Calculated properties

formula  space group  measured  method  result
Cs2NaAsI6  Fm-3m  -  r2SCAN+rVV10  net spin moment 0.00 μ_B/atom
BaIrP  P2_13  -  DFT (r2SCAN)  net spin moment 0.00 μ_B/atom
NbS2ICl  Cm  -  hybrid DFT (HSE06)  calculated bandgap energy 2.24 eV
CdTi2Si2N5  R-3m  -  r2SCAN+rVV10  hyperbolic window width ΔE 0.78 eV; C*ab 25; L* value 70; a* value 2; CIELAB yellow-blue coordinate b* 25; lowest plasma energy ħω_p over all polarisations 0.23 eV
Sc2(CN2)3  R32  -  DFT (r2SCAN)  ΔHf -0.81 eV atom⁻¹
CaSn3  Pm-3m  formation enthalpy = -180 kJ/mol  DFT (r2SCAN)  ΔHf -0.36 eV atom⁻¹
CsMoO3F  Cm  -  DFT (r2SCAN)  density ρ 4.82 g/cm³; energy relative to competing phases 2 meV atom⁻¹; E_coh per atom 5.06 eV atom⁻¹
YMgS2  R-3m  -  r2SCAN+rVV10  net spin moment 0.00 μ_B/atom